{"formula": "Br-modified Al(111) (3.6 Br nm⁻² added to the bare surface)", "case": "recoil ejection of AlBr from the surface, 2.862 eV center-of-mass recoil of AlBr along the outward normal, with its Al atom 2.35 Å below the highest atom and 6 Al-Al bonds to the substrate, cell area 0.83 nm², T = 0 K, one trajectory", "xc": "r2SCAN molecular dynamics", "maximum atomic displacement in the slab as the AlBr clears the surface [Å]": 0.28}